Crystal, System, Method, Remark, Result
"AlN (wurtzite), Be content 25% and Si content 25% of cation sites", "cell and ions relaxed to zero stress, single Al24Be12Si12N48 SQS cell", HSE06, not checked against measurements, a lattice parameter 2.999 angstrom; cell length c 4.818 angstrom
wurtzite AlN with Mg on 25% of the cation sites and Si on 25% of the cation sites, "stress-free, one quasi-random Al24Mg12Si12N48 cell", HSE06, not checked against measurements, a lattice parameter 3.125 angstrom; cell length c 4.977 angstrom
polar orthorhombic (Pca21) Hf0.5Zr0.5O2 with In on 18.8% of the cation sites and compensating vacancies on 4.69% of the O sites, "stress-free, one quasi-random Hf13Zr13In6O61 cell", LDA, not checked against measurements; the polar phase is strongly distorted; a more distorted form of the stress-free polar phase is lower, a lattice parameter 5.156 angstrom; b-axis lattice parameter 5.041 angstrom; cell length c 5.046 angstrom
"GaN (wurtzite), Mg content 16.7% and Ti content 16.7% of cation sites", "(0001) thin film under 0% biaxial strain, one quasirandom Ga32Mg8Ti8N48 supercell", r2SCAN+rVV10, not checked against measurements, a lattice parameter 3.229 angstrom; cell length c 5.176 angstrom
polar Pca2₁ HfO2 containing Gd on 6.25% of cation sites together with compensating O-site vacancies on 1.56% of O sites, "(001) thin film under +2% biaxial strain, one quasirandom Hf30Gd2O63 supercell", r2SCAN, not checked against measurements, a lattice parameter 5.372 angstrom; b-axis lattice parameter 5.150 angstrom; cell length c 5.038 angstrom
wurtzite-type AlN with gadolinium substituted on 41.7% of the cation sites, "cell and ions relaxed to zero stress, single Al28Gd20N48 SQS cell", PBEsol, not checked against measurements, a lattice parameter 3.420 angstrom; cell length c 5.277 angstrom
polar Pca2₁ HfO2 containing Bi on 6.25% of cation sites together with compensating O-site vacancies on 1.56% of O sites, "cell and ions relaxed to zero stress, single Hf30Bi2O63 SQS cell", LDA, not checked against measurements, a lattice parameter 5.214 angstrom; b-axis lattice parameter 4.994 angstrom; cell length c 5.032 angstrom
perovskite phase of SrTiO3, "coherent (111) film in the P1 phase at -1% in-plane strain, pseudocubic frame with a ≤ b ≤ c", PBEsol, not checked against measurements; its symmetry isn't settled, unit cell parameter a 3.869 angstrom; unit cell parameter b 3.871 angstrom; unit-cell dimension c 3.884 angstrom; V/f.u. 58.16 Å^3; average M–X–M angle between connected octahedra 170.6 deg; maximum deviation from 90° of the angles between lattice vectors 0.7 deg